First-principles data

DFT-PBE predicts that Li10PNCl4 in Pm has a mean bond length at the N site for 8-fold coordination of 2.152 Å and a mean bond length at the P site for 8-fold coordination of 2.425 Å.